Calculated properties

When GeTe (R3m) is measured, the bulk modulus is 49.9 GPa.
Q: What does MS2, Reuss's bound, as under hydrostatic pressure give for alpha-GeTe (space group R3m)?
A: The bulk modulus is 43 GPa.